DFT results

Formula  Symmetry  Method  Result  expt.
MgZn$_{3}$S$_{4}$  P-43m  a fit to the RPA's screening (on r2SCAN's bands)  range-separation parameter 1.26 Å⁻¹  -
Rb$_{2}$BaCrSe$_{4}$  Fmm2  r²SCAN  magnetization M 0.00 Bohr magnetons per atom  -
NaCrPO$_{4}$  P4$_{2}$/m  r2SCAN+U  atomic volume 14.3 Å³/atom  -
NiC$_{3}$Bi  R-3m  r2SCAN+rVV10  atomic volume 15.3 Å³/atom  -
Fe4BP  P4/mcc  r²SCAN  atomic volume 10.4 Å³/atom  -
EuMo$_{2}$Si$_{2}$C  P4/mmm  r²SCAN  shear modulus of elasticity 101.7 GPa; tensile modulus 253 GPa  -
goethite (iron oxyhydroxide)  Pnma  r²SCAN  crystallographic density D$_{x}$ 4.26 g/cm3; energy relative to competing phases 2 meV atom⁻¹; cohesion energy 4.62 eV atom⁻¹  density = 4.268 g/cm³ (goethite)
K2US4  I4/mmm  HSE  calculated electronic band gap 1.31 eV  -